Simulation summary

compound & space group & case & functional & remark & calculated widest gap near the Fermi level [eV] & calculated gap between filled and empty levels [eV] \\
\hline
CdHg2S3 & I-4m2, no. 119 & neutral Cd vacancy, 30-atom cell & r2SCAN meta-GGA & doubtful: the moment doesn't fit the electron count, so bands are partly filled on this k-mesh & 0.532 & 0.000 \\